Q: What does PBEsol at r²SCAN's lattice give for P on N's site next to a vacancy of N in wurtzite GaN (P63mc) (charge +3, Cs symmetry)?
A: The mean separation of the defect's phosphorus atom from 4 neighbouring gallium atoms is 2.220 Å.